Computed values

At the DFT-r2SCAN level, Y4SnCBi in Cmcm shows a volume per atom of 26 Å3/atom.
At the r²SCAN+U level, TaU3Tl2O12 in P-1 shows a volume per atom of 19 Å3/atom.
According to r²SCAN+rVV10, Bi5Ba8F in I-4 has a volume per atom of 41 Å3/atom.
According to DFT-r2SCAN, Rh2CuIn in P4/mmm has a volume per atom of 15 Å3/atom.
At the DFT-r2SCAN level, InRh4Sb3 in Pm shows a volume per atom of 19 Å3/atom.
At the r²SCAN+rVV10 level, GeTa2Te4 in P2_1/c shows a volume per atom of 26 Å3/atom.
At the DFT-r2SCAN level, Pt3CoV2 in Cmmm shows a volume per atom of 14 Å3/atom.
At the DFT-r2SCAN level, Rb2SnO2S in Cmcm shows a volume per atom of 23 Å3/atom.
At the DFT-r2SCAN level, Zn4Ni2Sc3 in C2/m shows a volume per atom of 16 Å3/atom.
According to r²SCAN+rVV10, NpNaH2Cl8 in P-1 has a volume per atom of 25 Å3/atom.
At the r²SCAN+U level, ZrNiTeO6 in P-31c shows a volume per atom of 12 Å3/atom.
According to DFT-r2SCAN, Ca2CuIn3 in Pmm2 has a volume per atom of 25 Å3/atom.